Ni₂CuSn (space group Pmmn)
functional: HSEsol
remark: doubtful: it includes the strain energy of another functional's geometry
relative energy vs. the Fm3̄m polymorph: 1.70 meV/atom

ScPb₂TaO₆ (space group P2₁/c)
functional: LDA
remark: doubtful: it includes the strain energy of another functional's geometry
relative energy vs. the Fm3̄m polymorph: -27.96 meV/atom

IrTi7 (space group P2/m)
functional: vdW-DF
remark: doubtful: it includes the strain energy of another functional's geometry
relative energy vs. the Fm3̄m polymorph: -98.31 meV/atom

Pb₂SnTiO₆ (space group R3m)
functional: LDA
remark: doubtful: it includes the strain energy of another functional's geometry
relative energy vs. the Fm3̄m polymorph: -11.42 meV/atom